compound & space group & functional & energy of formation [eV/atom] \\
\hline
FrLu₂BiSe₆ & Cm & HSE06+D3 & -1.35 \\